First-principles data

The (110) surface of Ni2Rh3 (C2/m) was studied in r²SCAN, where its electron work function equals 4.69 eV.